SiHCl3 on Si-terminated CoSi2(111) with 1.3 iPr-amd nm⁻² preadsorbed, 1.49 nm² cell, iPr-amd: N,N'-diisopropylacetamidinate / rev-vdW-DF2 (remark: this method missed its lab check on clean surfaces) / adsorption energy (negative if bound): -0.42 eV
bilayer of MoSiGeN4 (N-Ge-N-Mo-N-Si-N from the bottom) on MoSiGeN4 (N-Si-N-Mo-N-Ge-N from the bottom) in AbBcBbA BaAcAaB stacking, bottom-up stacking notation, uppercase anions / DFT (LDA) (remark: not checked against measurements) / valence band maximum relative to the vacuum above: -5.245 eV / conduction band minimum relative to the vacuum above: -4.037 eV
amorphous 2:1:3 indium-gallium-zinc oxide, O atom (bonded to 1 In, 1 Ga and 2 Zn; 3.07 Å from the defect) at an O vacancy (charge +2; the missing O was bonded to 2 In and 1 Zn; nearest metals In at 2.3 Å, In at 2.5 Å, Zn at 2.8 Å, Ga at 2.9 Å and Ga at 3.0 Å) / DFT (r2SCAN) (remark: such values missed their lab check; a learned potential made the glass) / quadrupole coupling C_Q of ¹⁷O: 3.33 MHz / field-gradient asymmetry η: 0.43
4H-SiC, As on the Si site neighboring Mg on the Si site, 4H polytype, q = +1, S = 1, h and k sites of the Si sublattice, near-Cs symmetry / r2SCAN on HSE06 geometries (remark: such values missed their lab check; not corrected for spin contamination) / zero-field splitting D (spin-spin part only): 1632 MHz / size of the zero-field splitting E (spin-spin part only): 205 MHz
clean Ge(100)-p(2×2) surface with asymmetric dimers, surface Ge atom (bonded to 3 Ge, and to N of the adsorbate; 0.4 Å below the adsorbate-free surface's top heavy atom) beside the adsorbed product of the step ZrCp(NMe2)3 → Zr(C5H5)(NMe2)2* + NMe2*, surface concentration Γ = 0.78 nm⁻² / HSE06 ΔSCF on r2SCAN+rVV10 geometries (remark: its lab check passed, but had no case like this; a 3p hole stands in for the 3d one; the product may have lower forms) / core-level Ge 3d5/2 binding energy (from the vacuum level of the adsorbate-free surface, calibrated to one measured line): 33.81 eV / core-level Ge 3d5/2 binding-energy shift (relative to the substrate's own line): -0.01 eV
fluorinated monoclinic HfO2(-111), with 18.3 F per nm², surface F atom (bonded to 2 Hf; 0.2 Å below the adsorbate-free surface's top heavy atom; one of 3 alike) beside intact adsorbed SiH(NMe2)3, coverage 0.76 per nm² / r2SCAN ΔSCF on r2SCAN+rVV10 geometries (remark: its lab check passed, but had no case like this; the surface is metastable, as it has a lower form; a bond of the surface opens) / core-level F 1s binding energy (from the vacuum level of the adsorbate-free surface, calibrated to one measured line): 692.85 eV
reaction RhF6* → RhF5* + F* on Si-terminated MnP-type RhSi(011) (axes b < a < c) precovered with 12.6 H per nm², 1.58 nm² surface supercell / rev-vdW-DF2 (remark: this method missed its lab check on clean surfaces' barriers; any barrier to entering the layer is left out) / energy of the transition state relative to the gas-phase reactant: -5.15 eV
Ce-doped Zn2SnO4 (P4122), 6.25% Ce_Zn, 1.5×10²¹ cm⁻³, dopants: neutral and periodic, site neighbors: 4 O, lattice: undoped r2SCAN, site symmetry: 2, SOC: off / LAK on r2SCAN geometries (remark: not checked against measurements) / mean energy of the minority-spin Ce f level in the conduction band (above the valence band edge): 5.35 eV / bottom of the minority-spin Ce f level in the conduction band (above the valence band edge): 5.06 eV / top of the minority-spin Ce f level in the conduction band (above the valence band edge): 5.59 eV / filling of the minority-spin Ce f level in the conduction band: 0.0 % / share on Ce of the minority-spin Ce f level in the conduction band: 84 %
Cl at the Σ7 (0001) twist grain boundary in hcp Ru, substituting for Ru, 0.75 solute atoms per nm² / r2SCAN + Landauer transport (remark: this method missed its lab check on pure metals' clean boundaries; may not be converged) / specific resistance added to the clean boundary's: -0.024 fΩ m² / specific resistance: 0.603 fΩ m² / mean electron reflection probability: 50.4 % / Landauer conductance per area: 0.8358 ×10¹⁵ S/m²
luzonite Ga3AlAs4 (P-43m), Sr on Ga's site, an ordered alloy / DD-RSH-CAM (remark: a lower state may be missing; this method missed its lab check on levels) / zero phonon line (electron capture at charge 0): 1.38 eV / relaxation energy (electron capture at charge 0): 0.10 eV / mean phonon energy (electron capture at charge 0): 30 meV / lower bound on the Huang Rhys factor (electron capture at charge 0): 3.5 / classical barrier to nonradiative capture (electron capture at charge 0): 3.89 eV / emission peak if radiative (electron capture at charge 0): 1.27 eV
layered hexagonal (held flat) AlN with B on 12.5% of the cation sites and Gd on 12.5% of the cation sites, stress-free, one quasi-random Al36B6Gd6N48 cell / DFT (r2SCAN) (remark: not checked against measurements) / energy relative to the wurtzite phase: 296.9 meV per formula unit
In-Zn-O in the amorphous phase (In:Zn at. ratio 2:1), 11 O atoms (those within 4 Å of the defect) at an O vacancy (charge 0; the missing O was bonded to 3 In; nearest metals In at 1.9 Å, In at 2.0 Å, In at 2.5 Å, Zn at 3.0 Å and Zn at 3.1 Å) / DFT (r2SCAN) (remark: not checked against measurements; a learned potential made the glass) / mean initial-state O 1s binding-energy shift (relative to the same atoms without the defect): 0.06 eV